First-principles data

Ag5(PO4)Te in P4/nmm, (001) surface, ending in Te over 4 Ag, from the bulk band edges; HSE06; conduction band minimum below the vacuum level: 4.2 eV
(110) ZnIr<sub>2</sub>S<sub>4</sub> surface in Fd-3m, cubic, outermost layer ZnIrS<sub>2</sub>, subsurface S, from the bulk band edges; HSE06; conduction band minimum below the vacuum level: 3.8 eV
(001) Y<sub>2</sub>CoF<sub>8</sub> surface in C2/m, monoclinic, outermost layer F, subsurface 2 F, from the bulk band edges; HSE06; conduction band minimum below the vacuum level: 2.5 eV
(010) BaCaGaF<sub>7</sub> surface in P2/c, monoclinic, outermost layer a half-occupied layer of F, subsurface 2 F, from the bulk band edges; HSE06; conduction band minimum below the vacuum level: 1.7 eV
open-framework Si (Si24), (010) slab, outermost layer a half-occupied layer of Si, subsurface Si, from the bulk band edges; r2SCAN; conduction band minimum below the vacuum level: 3.9 eV; vs experiment: Si (cubic, Fd-3m): electron affinity 4.05 eV
(01-12) Cs<sub>3</sub>Zr<sub>7</sub>BCl<sub>20</sub> surface in R-3c, rhombohedral, outermost layer Cl, subsurface Cl, from the bulk band edges; r²SCAN+rVV10; conduction band minimum below the vacuum level: 3.1 eV
(110) NiRhBO<sub>5</sub> surface in Cc, monoclinic, outermost layer Ni, subsurface O, from the bulk band edges; r2SCAN; conduction band minimum below the vacuum level: 6.6 eV
(201) CaGe<sub>2</sub>O<sub>5</sub> surface in Pbam, orthorhombic, outermost layer O, subsurface CaGe<sub>2</sub>O<sub>2</sub>, from the bulk band edges; HSE06; conduction band minimum below the vacuum level: 3.5 eV